First-principles data

DFT (PBEsol) predicts that Li2MnF6 (P42/mnm) has a maximum local spin moment of 2.700 μ_B. DFT (PBEsol) gives cubic cerium hexaboride (Pm-3m, no. 221) a maximum local spin moment of 0.487 μ_B. In experiments on CeB6 (Pm-3m), the ordered moment is 0.7 μB (CaB6 type, for Ce, 1.3 K).